First-principles data

A surface Ru atom (bonded to 9 Ru, and to C of the adsorbate; 1.1 Å below the adsorbate-free surface's top heavy atom) beside the adsorbed product of the step Ru(dmbd)(CO)3 → Ru(dmbd)(CO)2* + CO* (dmbd = 2,3-dimethylbutadiene) on Ru(0001), with a quarter layer of O in hcp hollows (2×2) (coverage 0.99 per nm²) was studied in RPBE ΔSCF on r2SCAN+rVV10 geometries (remark: its lab check passed, but had no case like this; the product may have lower forms), where its Ru 3d5/2 core-electron binding energy (CEBE) from EF on a scale anchored to one measured line equals 279.82 eV and its ΔEB(Ru 3d5/2) relative to the substrate line equals -0.18 eV.